First-principles data

DFT-r2SCAN run on Ga7AlAs8 (space group F-43m) finished: mean linear thermal expansion (1000 K) = 7.0 ppm/K, mean linear thermal expansion (1300 K) = 7.0 ppm/K
DFT-r2SCAN run on orthorhombic RuB2 finished: mean linear thermal expansion (100 K) = 1.3 ppm/K, mean linear thermal expansion (200 K) = 3.4 ppm/K, mean linear thermal expansion (300 K) = 4.9 ppm/K, mean linear thermal expansion (400 K) = 5.9 ppm/K, mean linear thermal expansion (500 K) = 6.4 ppm/K, mean linear thermal expansion (700 K) = 7.0 ppm/K
r2SCAN+rVV10 run on MoSeS (space group P-3m1, #164) finished: mean linear thermal expansion (1000 K) = 7.6 ppm/K, mean linear thermal expansion (1300 K) = 7.7 ppm/K
r2SCAN+U run on Ta2VO6 (space group P42/mnm, #136) finished: mean linear thermal expansion (1300 K) = 5.6 ppm/K